Simulation summary

According to PBEsol ΔSCF on HSE06 geometries, an O atom (bonded to 2 Si at 1.64 Å with an angle of 157°; 1.6 Å from the defect's centre; 0.2 Å into the Si from the interface) at a Si dangling bond (backed by two Si and one O) (charge 0; spin moment 1 μB; 0.6 Å into the Si from the interface) in a stack of Si(001)–HfO2 interface (remark: atoms' shifts narrowly missed their lab check; one small model of the interface; the mean of any spin-split line; includes this model's interface dipole) has an O 1s core-electron binding energy shift (ΔCEBE), zeroed at the interior average of the amorphous HfO2 film without the defect of 0.51 eV.